DFT results

clean Si(100)-p(2×2) with buckled dimers, P atom (bonded to 2 Si of the surface) of reacted PCl3 (split into P (on Si) and 3 × Cl (on Si)), surface coverage 0.85 nm⁻² / HSE06 ΔSCF on r²SCAN+rVV10 geometries (remark: not checked against measurements; other products may be lower) / core-level P 2p3/2 binding-energy shift (relative to P bonded to 3 Cl in gaseous PCl3): -6.94 eV